Simulation summary

Task: estimate the r2SCAN result for the 12 O atoms (those within 4 Å of the defect) at interstitial H (charge -1; as H on metal; nearest metals In at 1.9 Å, In at 2.1 Å, In at 2.9 Å, In at 3.3 Å and In at 3.4 Å) in am-In2O3 (remark: not checked against measurements; a learned potential made the glass; usually not the lowest form at this charge; without the cell's charged background, about 0.2 eV higher per unit of positive charge).
Answer: mean initial-state chemical shift in O 1s binding energy with respect to the same sites in the defect-free host -0.09 eV

Task: estimate the HSE06 ΔSCF on r2SCAN+rVV10 geometries result for an O atom (bonded to C, and to Al of the surface; O-C 1.24 Å, O-surface Al 1.95 Å) of intact adsorbed dicobalt hexacarbonyl tert-butylacetylene on bare α-Al2O3 (0001) substrate (areal coverage of 0.73 per square nanometer) (remark: not checked against measurements; a bond of the surface opens; less sure, as electrons probably drifted into a level that the hole pulls down).
Answer: core-level O 1s binding-energy shift (relative to O bonded to C in gaseous CCTBA) -1.78 eV

Task: estimate the optB88-vdW//rev-vdW-DF2 result for Zr(CH3CH(CH2)CH3)Cl3* ⟶ ZrCl3* + CH3CH(CH2)CH3* over the Al termination of D023-type ZrAl3(110) (remark: this method puts whole depositions too far uphill).
Answer: ΔE of reaction with adsorbates at infinite separation 0.37 eV

Task: estimate the DD-RSH-CAM result for Al-site Cr in GaAlSb2 in P-4m2, no. 115 (atomically ordered alloy) (remark: spin-orbit coupling matters here, and is left out; may be too deep; less sure for a partly filled d or f shell; this method missed its lab check).
Answer: (0/−) acceptor level above the valence band 0.29 eV and (0/−) acceptor level below the conduction band 0.87 eV

Q: What does binary-encounter-Bethe (BEB) theory on G0W0 levels//ωB97X-D3(BJ) give for gaseous Mo(O)Me (name: methyloxomolybdenum) (remark: not checked against measurements)?
A: The Maxwellian-averaged ionization rate coefficient at an electron temperature of 2 eV is 5.3e-16 m³/s, the Maxwellian-averaged ionization rate coefficient at an electron temperature of 3 eV is 3.4e-15 m³/s, the Maxwellian-averaged ionization rate coefficient at an electron temperature of 5 eV is 1.8e-14 m³/s and the Maxwellian-averaged ionization rate coefficient at an electron temperature of 10 eV is 8.2e-14 m³/s.

Q: What does PBEsol on r2SCAN geometries give for W in solid solution in ZrC (zirconium carbide) in Fm-3m, no. 225 (element-rich limits at μ_i = μ_i(pure element) or where a vacancy formation energy reaches zero, other compounds neglected) (remark: the same calculation in r2SCAN missed its lab check; this route is in doubt)?
A: The Q (V_Zr mechanism, equilibrium, Zr-rich, from the most stable site) is 12.87 eV and the Q (V_Zr mechanism, equilibrium, C-rich, from the most stable site) is 11.90 eV.

Task: estimate the PBEsol on rescaled r2SCAN geometries result for cleavage along the (0001) plane of GeTe (germanium telluride) in R3m, no. 160 (polar rhombohedral structure, cut between atomic planes 2.24 Å apart, with Ge outermost on one side and Te on the other) (remark: not checked against measurements; may depend on the slab's thickness).
Answer: unrelaxed cleavage energy (total for both faces) 0.767 J/m^2

Task: estimate the r2SCAN with a full core hole result for an O atom (neighbours Ga at 1.85 Å (which has 4 O), In at 2.08 Å (6 O), In at 2.16 Å (6 O)) in a-InGaO (In:Ga = 3:1) (pristine structure from quench run 6, 1 eV line broadening, absolute energy scale set by the measured peak of ZnO) (remark: such values missed their lab check; a learned potential made the glass).
Answer: oxygen K-edge XAS onset (0.25 Mb cross-section threshold) 532.00 eV, center of mass of the O K-edge XAS spectrum between 528 and 548 eV 538.46 eV, E_peak (O K-edge XAS, peak 1 of 2) 533.7 eV and hν at the 2nd of 2 O K-edge absorption maxima 537.7 eV

Q: What does rev-vdW-DF2 give for the reaction of adsorbed HfCl4 with adsorbed SiH3 to adsorbed HfCl3 and adsorbed SiH3Cl on Si-terminated HfSi(210) (axes b < c < a)?
A: The length of the breaking Hf-Cl bond in the transition state is 3.21 Å, the length of the forming Cl-Si bond in the transition state is 3.08 Å, the imaginary frequency of the transition state (magnitude, rigid slab) is 73 cm^-1, the q_ads(TS), net Bader charge is -1.22 e and the ZPE correction to E_a,fwd is 0.01 eV.

Task: estimate the ωB97M-V/C-PCM//B3LYP-D4 result for the attack of HF(aq) that breaks the Si–N bond of SiF3-NHSi(NH2)3 (a cluster representing silicon nitride) (plus 3 explicit H2O, etchant conc. 1 M, proceeding associatively) (remark: this method missed its lab check; another path, with a much lower barrier, may be taken instead; ωB97M-V's Si-N barriers are far below those from measured etch rates).
Answer: free energy of activation ΔG_act (25 °C, max. rise from reactants or any prior minimum) 45.6 kJ/mol and log10(k_Eyring/s⁻¹) per bond at 25 °C with 1 mol/L etchant 4.8

Task: estimate the detailed balance with unit sticking on optB88-vdW//rev-vdW-DF2 result for Ir(100) with adsorbed CH3 (remark: the same calculation in rev-vdW-DF2 missed its lab check on binding energies).
Answer: log10(k_d/s⁻¹) for desorption at 200 °C -6.6, log10(k_d/s⁻¹) for desorption at 300 °C -2.5 and log10(k_d/s⁻¹) for desorption at 400 °C 0.3

Task: estimate the LAK ΔSCF on r2SCAN geometries result for non-crystalline In–Ga–Zn oxide with [In]:[Ga]:[Zn] = 10:1:1 (pristine structure from quench run 7) (remark: such values missed their lab check; a learned potential made the glass).
Answer: Δ(ΔBE) vs. crystalline In2O3 (mean O 1s BE minus mean In 3d BE) -0.02 eV, average O 1s − Ga 2p core-level binding energy difference minus that of crystalline β-Ga2O3 -0.36 eV and Δ(ΔBE) vs. crystalline ZnO (mean O 1s BE minus mean Zn 2p BE) -0.63 eV

Q: What does HSE06 (relaxed in HSE06) give for Cl_O in amorphous In-Ga-Zn-O (In:Ga:Zn = 1:4:1) (O site, d(O–Ga) = 1.85, 1.90, 2.13 Å and d(O–Zn) = 2.20 Å in the defect-free cell) (remark: a learned potential made the glass; not checked against measurements; one site in one model)?
A: The Fermi level, counted upwards from the conduction band minimum, at which the ion takes two electrons and parts into a neutral O vacancy and a distant ion (charge +1) is 0.01 eV.

Task: estimate the RPBE result for N2 on unpassivated, bare Pt(111) (adsorbed without dissociation, 0.94/nm²) (remark: the same calculation in r2SCAN+rVV10 missed its lab check).
Answer: adsorbate binding energy E_b (more negative = stronger binding) 0.11 eV

Q: What does rev-vdW-DF2 with HSE06 band edges give for In-site Ag in zinc-blende indium antimonide in F-43m, no. 216 (μ_i = μ_i(pure element) for every species) (remark: an unsure finite-size correction; not checked against measurements)?
A: The ΔH_f (E_F = E_VBM + E_g/2) is 1.54 eV and the ground-state defect charge for E_F − E_V = E_g/2 is -1 e.

Q: What does TASK on r2SCAN geometries give for the F-43m GaSb host with germanium incorporated at 1.56% of the gallium lattice positions (2.7×10²⁰ cm⁻³) (regular array of uncharged dopant atoms, r2SCAN+rVV10-optimized cell of the undoped host, spin-orbit effects omitted) (remark: the same calculation in HSE06 missed its lab check)?
A: The Burstein–Moss shift of the undoped host at the same electron concentration in the rigid-band approximation is 0.464 eV, the m*_opt (undoped host, rigid bands, same electron concentration) is 0.160 m₀ and the unscreened plasma energy of the undoped host in the rigid-band approximation at the same electron concentration is 1.54 eV.